Computed values

## Ag4PbP10 [R3m]
r²SCAN results
volume: 21.2 Å³ per atom

## LaRhSi2 [Cmcm]
r²SCAN results
volume: 19.3 Å³ per atom

## NaNbOF4 [Cc]
r2SCAN+rVV10 results
volume: 14.7 Å³ per atom

## ThPtBi [F-43m]
PBEsol results
volume: 26.8 Å³ per atom